DFT results

When the (11-20) surface of Co3Ni (R-3m) (4.9-Å-thick slab) is calculated with r2SCAN+rVV10, the magnetization M is 1.61 Bohr magnetons per atom.
We ran PET-MAD-S 1.6 (machine-learned potential) on the (110) surface of AgCuIn2Bi2 (F222) (4.8-Å-thick slab) and found that its surface energy γ is 0.36 J m⁻².
We ran vdW-DF-cx on a substitutional Co impurity at the Os site (Co_Os) in Li4OsH6 (R-3c) (1 out of 4) and found that its cell spin magnetic moment is 0.999 μ_B and its maximum local spin moment is 0.503 μ_B.
We ran r2SCAN+rVV10 on Cr3Si4 (I4/mmm) and found that its density of states within about 0.2 eV of the Fermi energy is 0.361 states/eV per atom.
When BeCdGe2As4 (I-4) is calculated with r2SCAN+rVV10, the computed largest eigenvalue gap in the neighborhood of the Fermi level is 0.625 eV and the computed electronic gap between occupied and empty levels is 0.625 eV.
When a substitutional As impurity at the S site (As_S) (6-fold site) in CsUCuS3 (Cmcm) (1 out of 18) is calculated with PBEsol, the density of states within about 0.4 eV of the Fermi energy is 0.936 states/eV per atom, the DOS spin polarization near EF is 96.04 %, the cell spin magnetic moment is 11 μ_B and the maximum local spin moment is 1.741 μ_B.
We ran mBEEF on the (010) surface of Ru2PtCuAl2 (Cmmm) (12.6-Å-thick slab) and found that its WF is 5.00 eV.
When the (100) surface of SrMnSi (P4/nmm) (7.9-Å-thick slab) is calculated with LDA, the magnetization M is 0.55 Bohr magnetons per atom.
We ran BEEF-vdW on W substituting for Mo in MoMn2Ga (P4/mmm) (12.5% W) and found that its density of states within about 0.4 eV of the Fermi energy is 0.947 states/eV per atom, its DOS spin polarization near EF is -31.25 % and its maximum local spin moment is 0.864 μ_B.
When a substitutional F impurity at the N site (F_N) (site 4 of 4) in Mo7CrN8 (P3m1) (x_F = 4.17%) is calculated with r²SCAN, the density of states within about 0.4 eV of the Fermi energy is 0.380 states/eV per atom.
We ran PBEsol on the (11-20) surface of CsLi2BiBr6 (R-3) (10.4-Å-thick slab) and found that its EA is 3.90 eV.
When a neutral vacancy on the N sublattice (V_N) in Mn6N (C2/m) (supercell of 28 atoms, under manganese-rich conditions) is calculated with HSE06 (remark: doubtful: it includes the strain energy of another functional's geometry), the E_form is 13.28 eV.
When a (001) film of NiGaO3 (~9 Å slab cut parallel to {0001} of the hexagonal parent structure, with In occupying the outermost Ga sites) is calculated with SCAN+rVV10, the maximum local spin moment is 1.533 μ_B.
When the (110) surface of LaYAgZn (P4mm) (7.7-Å-thick slab) is calculated with HISS+SOC, the computed energy band gap is 0.00 eV.
When the (100) surface of Zr5Cu2Al (I4/mmm) (10.7-Å-thick slab) is calculated with HSE06, the density of states within about 0.2 eV of the Fermi energy is 0.758 states/eV per atom.
We ran HSE06 on MgHfSn2 (R-3m) (remark: doubtful: it includes the strain energy of another functional's geometry) and found that its enthalpy of formation is -0.18 eV per atom.
We ran HSE12+SOC on the (11-20) surface of Ga2PSb (P3m1) (10.2 Å film) and found that its EA is 3.59 eV.
When ordered Hf0.2Ti0.8N (Immm) is calculated with PET-OMat-S (machine-learned potential), the average volume per atom is 10.1 A^3/atom.
When a substitutional Se impurity at the O site (Se_O) in 2H-ScCuO2 (1 out of 16) is calculated with r²SCAN, the cell parameter a is 3.253 Å, the unit-cell edge length c is 11.35 Å, the average distance from the impurity site to its closest neighbour is 2.259 Å and the volumetric strain based on volume per atom is 1.983 %.
When a neutral vacancy on the Se sublattice (V_Se) in a sheet of BiSeBr (36-atom simulation cell, with respect to the elemental phases) is calculated with PET-OMat-S (machine-learned potential), the E_form is 1.99 eV.
We ran SCAN+rVV10 on HfTa2Ge2 (P4/mbm) and found that its density of states within about 0.4 eV of the Fermi energy is 0.298 states/eV per atom.
We ran WC on the (100) surface of Ta2NbGe2 (P4/mbm) (3.4-Å-thick slab) and found that its WF is 4.58 eV.
When ScZn2Ga2 (I4/mmm) is calculated with PBEsol, the lowest zone-center optical phonon frequency (negative if imaginary) is 75.22 cm^-1.
We ran r2SCAN+SOC on Bi substituting for Au in Pd2AuSe3 (P-3m1) (1 in 6) (remark: doubtful: it includes the strain energy of another functional's geometry) and found that its substitutional energy is -0.91 eV.